First-principles data

[vdW-DF-cx] BiO2 (C2/c): formation energy = -1.09 eV/atom
[r²SCAN] Ca2P2Se6 (P21/c): magnetic moment = 0.00 μB/atom
[HSE] Cs2NiI6 (Fm-3m): computed least direct gap = 0.47 eV
[r²SCAN+rVV10] CoNiPt2 (P4/mmm): volume = 13.2 Å³/atom
[r²SCAN+U] Rb2NaMnCl6 (I4/m): magnetic moment = 0.40 μB/atom
[r²SCAN+rVV10] RbMn2CuP2 (P4/nmm): formation energy = -0.49 eV/atom
[DD-r²SCANH with spin-orbit coupling] Cs2TiSb2S6 (P-3): computed band gap = 1.97 eV
[r²SCAN+U] Pb2TiTcO6 (Amm2): largest atomic moment = 1.50 μB, magnetisation = 0.00 T, lead of parallel spins over the best other order = -319 meV per magnetic atom
[HSE] BeB2O4 (I-42d): magnetic moment = 0.00 μB/atom
[r²SCAN] Mg3InGaO6 (R3m): volume = 11.7 Å³/atom
[r²SCAN] ScRh6P4 (P-6m2): formation energy = -0.94 eV/atom
[r²SCAN] RuAsTe (P21/c): density = 8.44 g/cm³, energy above competing phases = 136 meV/atom, cohesive energy = 4.15 eV/atom [measured: density = 8.58 g/cm³ (arsenopyrite type, 298 K, X-ray density)]
[r²SCAN+D4] ZrCl3 (Pnma): largest atomic moment = 0.54 μB, magnetisation = 0.00 T, size of the spin polarisation at Fermi level = 0.0 %, lead of parallel spins over the best other order = -8 meV per magnetic atom
[PBEsol+U+V (U and V by linear response)] Li4CoFe3O8 (P1), element: Fe: largest moment of an atom by PBEsol+U+V = 3.63 μB
[r²SCAN] CaZnS2 (P63mc): computed band gap = 2.30 eV
[r²SCAN+U] Ba2MnTcO6 (P63/mmc): computed least direct gap = 1.03 eV